First-principles data

We ran r2SCAN shifted to the HSE06 gap on vysotskite (PdS) (space group P4$_{2}$/m) and found that its refractive index at 589 nm (across c) is 4.60 and its refractive index at 589 nm (along c) is 5.39.

When tetragonal CuPtW (space group P4/nmm) is calculated with r2SCAN, the colour CIELAB (L*) is 83, the colour CIELAB (a*) is 1, the colour CIELAB (b*) is 3 and the colour CIELAB (C*) is 3.

We ran r2SCAN+U on tetragonal Co$_{2}$K$_{6}$O$_{5}$ (space group P4$_{2}$/mnm) and found that its nearest neighbours (Co–O) is 1.82 Å and its nearest neighbours (K–O) is 2.58 Å.

We ran r2SCAN+rVV10 on C2H2N4O2 (space group P21/c) and found that its electrons per atom (filled shells, N 2p) is 3.0 and its band centre from the valence band top (filled shells, N 2p) is -4.45 eV.

When rhombohedral Zr$_{4}$YbS$_{8}$ (space group R$\bar{3}$m) is calculated with r2SCAN, the unscreened plasma energy of free electrons is 2.95 eV, the least unscreened plasma energy over polarisations is 2.13 eV, the lowest plasmon is 1.48 eV, the width of clear window above plasmon is 0.00 eV, the sunlight absorbed by an opaque piece is 69 % and the daylight through a 10 nm film is 77 %.

When monoclinic Sn$_{3}$Ga$_{2}$Ba$_{2}$ (space group C2/m) is calculated with r2SCAN, the mean Bader basin volume (Ba) is 29.4 Å³, the mean Bader basin volume (Ga) is 24.7 Å³ and the mean Bader basin volume (Sn) is 36.6 Å³.

When La3Pt8Al (space group R3m) is calculated with r2SCAN, the unscreened plasma energy of free electrons is 2.96 eV, the least unscreened plasma energy over polarisations is 2.80 eV, the lowest plasmon is 12.03 eV, the sunlight absorbed by an opaque piece is 45 %, the daylight through a 10 nm film is 20 % and the width of hyperbolic range is 0.00 eV.

We ran r2SCAN+SOC on orthorhombic NO$_{2}$PF$_{6}$ (space group Cmmm) and found that its valence spin splitting is 0.00 meV, its valence spin splitting coefficient α is 0.00 eV Å, its conduction spin splitting is 0.00 meV and its conduction spin splitting coefficient α is 0.00 eV Å.

We ran r2SCAN+rVV10 on Fr2HgCl4 (space group I4/mmm) and found that its nearest neighbours (Hg–Cl) is 2.61 Å and its nearest neighbours (Fr–Cl) is 3.51 Å.

When monoclinic Al$_{2}$CuY$_{2}$ (space group C2/m) is calculated with r2SCAN, the reflectance (450 nm) is 44 %, the reflectance (550 nm) is 47 %, the reflectance (633 nm) is 55 % and the reflectance (650 nm) is 56 %.

We ran r2SCAN on tetragonal AgY$_{2}$La$_{2}$ (space group I4/mmm) and found that its width of hyperbolic range is 0.00 eV and its mean interband ε2 from 800 to 2500 nm is 33.

We ran r2SCAN+rVV10 on monoclinic IrTa$_{2}$Se$_{6}$ (space group C2/m) and found that its electrons per atom (filled shells, Ir 5d) is 7.7, its band centre from the Fermi level (filled shells, Ir 5d) is -4.29 eV, its electrons per atom (filled shells, Ta 5d) is 3.8, its electrons per atom (filled shells, Se 4p) is 4.3 and its band centre from the Fermi level (filled shells, Se 4p) is -4.22 eV.

We ran r2SCAN+rVV10 on monoclinic BiP (space group C2/m) and found that its states at the Fermi level is 0.31 per eV per atom.

We ran r2SCAN on cubic SnAgCu$_{2}$ (space group Fm$\bar{3}$m) and found that its permittivity at 633 nm (ε1) is 2.7 and its permittivity at 633 nm (ε2) is 22.

When tetragonal Mo$_{2}$AgYO$_{8}$ (space group I$\bar{4}$m2) is calculated with r2SCAN shifted to the HSE06 gap, the refractive index at long wavelengths is 2.05, the electronic permittivity is 4.21, the refractive index at 589 nm is 2.11, the birefringence at long wavelengths is 0.080, the birefringence at 589 nm is 0.084 and the Abbe number is 25.

When rhombohedral Co$_{3}$NiTe$_{8}$ (space group R$\bar{3}$m) is calculated with r2SCAN+rVV10, the nearest neighbours (Co–Te) is 2.52 Å and the nearest neighbours (Ni–Te) is 2.56 Å.